compound; space group; system; functional; result
InGaSbAs₃; P3m1, trigonal; lattice fixed to that of InGaAlAs₃; PBE+D3; density of states within about 0.2 eV of the Fermi level 0.473 states/eV per atom
TaNbN₂; P3̄m1, trigonal; applied [11̄00]–[0001] shear of +0.75%; PBEsol; "density of states within about 0.2 eV of the Fermi level 0.204 states/eV per atom; energy relative to the unstrained cell 0.407 meV/atom; shear stress 1.665 GPa"